DFT results

We ran PET-OMat-S (machine-learned potential) on the point defect Cu_Zn (site 3 of 4) in ordered ZnS0.5Se0.5 in #26 (1 in 16) and found that its substitution energy is 1.3 eV.

When the point defect Ga_Al in hexagonal AlCsF4 (1 in 6) is calculated with PBEsol, the substitution energy is 3.7 eV.